| crystal | space group | experimental value | functional | remark | result |
|---|---|---|---|---|---|
| AlP3N4 | Pmm2 | - | PBE+D3(BJ) | - | density of states within about 0.2 eV of the Fermi level 0.282 states/eV per atom |
| AgSbSe2 | P4/mmm | AgSbSe2 (Fm-3m): band gap 0.58 eV (298 K) | RPBE | - | calculated band gap 0.00 eV |
| FeBi intermetallic | Cmcm | - | PBE | not the ground state | density of states within about 0.4 eV of the Fermi level 1.226 states/eV per atom; largest spin moment on one atom 2.291 μB |
| SiSI2 | C2/m | - | rVV10 | - | volume 32.3 Å³/atom |